Simulation summary

With r²SCAN, we obtain for orthorhombic PtFeCo6 intermetallic [#65] a bulk modulus B of 206 GPa.